First-principles data

With r2SCAN, we obtain for HfCr2Al5 (I4/mmm) a net moment of 0.0 μB/atom.

Calculations on Cs₂NpI₅Br (#107) with r²SCAN+U yield a net moment of 0.0 μB/atom.

With r²SCAN+U, we obtain for SrCuMg₃₀O₃₂ (#123) a net moment of 0.0 μB/atom.

With r²SCAN+rVV10, we obtain for CsLa₂Cl₈ (#65) a net moment of 0.0 μB/atom.

Calculations on HgMn₃O₇ (#148) with r²SCAN+U yield a net moment of 0.8 μB/atom.

Calculations on Zr₂V₃Rh (#166) with r2SCAN yield a net moment of 0.0 μB/atom.

With r2SCAN, we obtain for WCrMn₂Fe₂Al₂ (#115) a net moment of 0.0 μB/atom.

Calculations on Ag(VO)2(PO4)2 (P21/c) with r²SCAN+U yield a net moment of 0.0 μB/atom.

With r²SCAN+rVV10, we obtain for CsMnAs (#129) a net moment of 0.0 μB/atom.

Calculations on BaFeSi₃ (#107) with r2SCAN yield a net moment of 0.4 μB/atom.

Calculations on CsCo₂PuBr₈ (#148) with r²SCAN+U yield a net moment of 0.1 μB/atom.

Calculations on VO₂Te (#12) with r²SCAN+U+rVV10 yield a net moment of 0.3 μB/atom.

With r²SCAN+U, we obtain for Pb₂PtPuO₆ (#12) a net moment of 0.0 μB/atom.

Calculations on Ti₂CrIr₂PdAl₂ (#115) with r2SCAN yield a net moment of 0.2 μB/atom.

Calculations on CeCrB₄ (#55) with r2SCAN yield a net moment of 0.0 μB/atom.

Calculations on TaNb₂VSe₈ (#160) with r²SCAN+rVV10 yield a net moment of 0.3 μB/atom.